Computed values

At the vdW-DF2 level, SnTiZn₂O₆ in R3, No. 146 (uniaxial [0001] strain of +1.5%) shows an electron effective mass of 1.26 m_e.
At the SCAN level, KLaHf2O6 in Amm2 shows an electron effective mass of 0.62 m_e.
According to DFT-r2SCAN, Cd2MgSe3 in P3m1 has an electron effective mass of 0.14 m_e.
At the DFT (LDA) level, HfSnO₃ in R3̄, No. 148 shows an electron effective mass of 0.97 m_e.
According to PBE+D3(BJ), ordered AlAs₀.₅P₀.₅ in R3m, No. 160 has an electron effective mass of 0.32 m_e.
At the r2SCAN+rVV10 level, ordered MoS₀.₇₅Te₁.₂₅ in Cm, No. 8 shows an electron effective mass of 0.61 m_e.
According to DFT-PBE, ZrCaO₂I₂ in P4mm, No. 99 has an electron effective mass of 0.78 m_e.
According to DFT-PBE, Cs2TiCl6 in Fm-3m (at 1.5 GPa) has an electron effective mass of 2.80 m_e.
According to DFT-PBEsol, ordered Cs₀.₅Na₀.₅SnCl₃ in P4/mmm, No. 123 has an electron effective mass of 0.13 m_e.
At the DFT-PBEsol level, LuGe₂TaO₆ in Fm3̄m, No. 225 shows an electron effective mass of 0.28 m_e.
At the DFT-PBE level, HfTiZr2S8 in I-42m (remark: doubtful) shows an electron effective mass of 0.63 m_e.
At the DFT-r2SCAN level, cubic CdF₂ shows an electron effective mass of 0.40 m_e. Experimentally, it has an electron mass of 0.4 m_e.
According to DFT-PBE, BeCd3O4 in P3m1 (remark: doubtful: the gap is so narrow that the bands may be inverted) has an electron effective mass of 0.08 m_e.
At the DFT (LDA) level, TiMg₂GeO₆ in R3, No. 146 (ε = +1% along [0001], all other strain components zero) shows an electron effective mass of 1.38 m_e.
At the DFT-PBEsol level, HfAl₂Ba₃O₈ in Cm, No. 8 shows an electron effective mass of 0.54 m_e.
According to RPBE, Al₃AsSb₂ in Cm, No. 8 has an electron effective mass of 0.11 m_e.
At the DFT-PBEsol level, FeBi₂ScO₆ in R3, No. 146 (remark: doubtful) shows an electron effective mass of 3.46 m_e.
At the PBE+SOC level, NaBrF₂ in R3̄m, No. 166 shows an electron effective mass of 1.13 m_e.
At the DFT-PBEsol level, SiGeN₂O in P2₁, No. 4 shows an electron effective mass of 0.42 m_e.
According to PBE+D3(BJ), BiRb₆As in P4/mmm, No. 123 (at p = 3 GPa) has an electron effective mass of 0.13 m_e.
According to GFN1-xTB (tight binding), ordered W₀.₅Mo₀.₅SSe in P3m1, No. 156 (+0.5% biaxial strain parallel to (0001)) has an electron effective mass of 0.93 m_e.
According to DFT-PBE, HfZr2GeO8 in P-4m2 has an electron effective mass of 0.35 m_e.
At the DFT-PBEsol level, SnSiO4 in I-4 (+0.5% biaxial strain in the (110) plane) shows an electron effective mass of 0.60 m_e.
According to DFT-PBE, LiAgCl2 in P4/mmm has an electron effective mass of 0.31 m_e.